Calculated properties

We ran Ziman's formula (on r2SCAN's electron-phonon coupling, with PBEsol's spin-orbit correction) on MoReAl2Si2 in P4mm (spin-orbit: if heavy) and found that its rise of the phonon-limited resistivity with temperature at 300 K in r2SCAN, with any correction for spin-orbit coupling is 0.384 % per K.
We ran Ziman's formula (on r2SCAN's electron-phonon coupling, with PBEsol's spin-orbit correction) on Co3SnGe2 in P6/mmm, #191 (spin-orbit: if heavy) and found that its rise of the phonon-limited resistivity with temperature at 300 K in r2SCAN, with any correction for spin-orbit coupling is 0.364 % per K.